r2SCAN gives hexagonal NbCoZn intermetallic in P-62m an interband ε2 averaged over 800–2500 nm of 40. r2SCAN gives tetragonal Mg4AuGa3 intermetallic in P4/mmm an interband ε2 averaged over 800–2500 nm of 36. r2SCAN predicts that FeSi3 in P21/m has an interband ε2 averaged over 800–2500 nm of 14. r2SCAN predicts that IrPd5Zn6 in Cmmm has an interband ε2 averaged over 800–2500 nm of 25. r2SCAN predicts that hexagonal La3RhIn2Al3 intermetallic in P-62m has an interband ε2 averaged over 800–2500 nm of 32. r2SCAN predicts that orthorhombic titanium gold boride (Ti2AuB2) in Cmmm has an interband ε2 averaged over 800–2500 nm of 25. r2SCAN gives monoclinic strontium magnesium germanide (Sr3Mg7Ge4) in C2/m an interband ε2 averaged over 800–2500 nm of 21. r2SCAN gives Pt4Cu3Ge in I4/mmm an interband ε2 averaged over 800–2500 nm of 21. r2SCAN gives orthorhombic Y2Pd2Sn intermetallic in Cmmm an interband ε2 averaged over 800–2500 nm of 26. r2SCAN predicts that ScZrNi2Sn2 in R3m has an interband ε2 averaged over 800–2500 nm of 8.8. r2SCAN predicts that tetragonal Cu5ZnIn2 intermetallic in P4/mmm has an interband ε2 averaged over 800–2500 nm of 3.5. r2SCAN predicts that monoclinic Zr2AgGa2 intermetallic in C2/m has an interband ε2 averaged over 800–2500 nm of 37. r2SCAN predicts that ZrInAl2 in P4/mmm has an interband ε2 averaged over 800–2500 nm of 23. r2SCAN predicts that Hf2InC in R3m has an interband ε2 averaged over 800–2500 nm of 25. r2SCAN predicts that tetragonal Au5Zn3 intermetallic in P4/mmm has an interband ε2 averaged over 800–2500 nm of 34. r2SCAN gives Sc6BiAs2Se3 in C2/m an interband ε2 averaged over 800–2500 nm of 13. r2SCAN predicts that SrIr4B4 in P42/n has an interband ε2 averaged over 800–2500 nm of 17. r2SCAN+rVV10 predicts that C in P6/mmm has an interband ε2 averaged over 800–2500 nm of 6.7. r2SCAN predicts that monoclinic lanthanum palladium antimonide (La2Pd6Sb) in C2/m has an interband ε2 averaged over 800–2500 nm of 31. r2SCAN predicts that tetragonal V4MnRu3 intermetallic in P4/mmm has an interband ε2 averaged over 800–2500 nm of 37. r2SCAN predicts that tetragonal lanthanum platinum gold antimonide (La2Pt4AuSb3) in P-4m2 has an interband ε2 averaged over 800–2500 nm of 27. r2SCAN gives monoclinic yttrium platinum boride (Y2Pt5B) in Cm an interband ε2 averaged over 800–2500 nm of 41. r2SCAN gives monoclinic Hf2Pd2Ga3 intermetallic in C2/m an interband ε2 averaged over 800–2500 nm of 32. r2SCAN gives CaRh4In6 in I-42m an interband ε2 averaged over 800–2500 nm of 41. r2SCAN gives tetragonal Sc2MoNi9 intermetallic in P4/mmm an interband ε2 averaged over 800–2500 nm of 44. r2SCAN gives orthorhombic scandium iridium antimonide (Sc2Ir5Sb) in Pbam an interband ε2 averaged over 800–2500 nm of 36. r2SCAN predicts that orthorhombic terbium nickel silicide (TbNiSi2) in Cmcm has an interband ε2 averaged over 800–2500 nm of 19. r2SCAN gives monoclinic palladium copper antimonide (Pd6CuSb2) in C2/m an interband ε2 averaged over 800–2500 nm of 34. r2SCAN predicts that hexagonal HfRuP has an interband ε2 averaged over 800–2500 nm of 28. r2SCAN gives orthorhombic LaZnAl2 intermetallic in Pnma an interband ε2 averaged over 800–2500 nm of 26. r2SCAN predicts that CeIr2Si in I41/amd has an interband ε2 averaged over 800–2500 nm of 31. r2SCAN gives monoclinic Ta4W3 intermetallic in Cm an interband ε2 averaged over 800–2500 nm of 38.